{"formula": "Cl9 Fe2 Rb3", "sg": "#186", "xc": "r2SCAN+U+rVV10", "ρ_calc [g/cm^3]": 3.22, "decomposition energy (negative if stable) [meV/atom]": -19}
{"formula": "Al1 Be1 Co1", "sg": "#107", "xc": "DFT-r2SCAN", "ρ_calc [g/cm^3]": 5.04, "atomisation energy per atom [eV per atom]": 4.36, "D(E_F) [per eV per atom]": 0.321}
{"formula": "Sc1 Te2 Ti5", "sg": "#115", "xc": "DFT-PBE", "ρ_calc [g/cm^3]": 6.11, "decomposition energy (negative if stable) [meV/atom]": 192, "atomisation energy per atom [eV per atom]": 4.72, "D(E_F) [per eV per atom]": 1.69}
{"formula": "Cd2 Mg2 S3 Se1", "sg": "#115", "xc": "DFT-r2SCAN", "ρ_calc [g/cm^3]": 3.76, "decomposition energy (negative if stable) [meV/atom]": 25, "atomisation energy per atom [eV per atom]": 3.33}
{"formula": "TlCuS", "sg": "P213", "xc": "r2SCAN+rVV10", "ρ_calc [g/cm^3]": 7.97, "decomposition energy (negative if stable) [meV/atom]": 17, "atomisation energy per atom [eV per atom]": 3.52}
{"formula": "pyrochlore Ca2Os2O7", "xc": "DFT-HSE06", "ρ_calc [g/cm^3]": 7.10}
{"formula": "Cl1 F2 P1", "sg": "#2", "xc": "r2SCAN+D4", "ρ_calc [g/cm^3]": 1.95, "decomposition energy (negative if stable) [meV/atom]": 51}
{"formula": "Ac2 Cu1 O6 Tc1", "sg": "#2", "xc": "DFT-r2SCAN", "ρ_calc [g/cm^3]": 8.94, "atomisation energy per atom [eV per atom]": 5.98}
{"formula": "Ca1 Sr1 Zn4", "sg": "#44", "xc": "DFT-r2SCAN", "ρ_calc [g/cm^3]": 4.89, "D(E_F) [per eV per atom]": 0.485}
{"formula": "Fe2 Ni3 O8 Tc1", "sg": "#166", "xc": "DFT-r2SCAN", "ρ_calc [g/cm^3]": 5.87, "decomposition energy (negative if stable) [meV/atom]": -27, "atomisation energy per atom [eV per atom]": 5.24}
{"formula": "La2 Pd1 Se4", "sg": "#14", "xc": "r2SCAN+rVV10", "ρ_calc [g/cm^3]": 6.60, "decomposition energy (negative if stable) [meV/atom]": 15, "atomisation energy per atom [eV per atom]": 5.16}
{"formula": "As2 Rb6 Te7", "sg": "#2", "xc": "r2SCAN+rVV10", "ρ_calc [g/cm^3]": 4.64, "decomposition energy (negative if stable) [meV/atom]": 26, "atomisation energy per atom [eV per atom]": 2.73}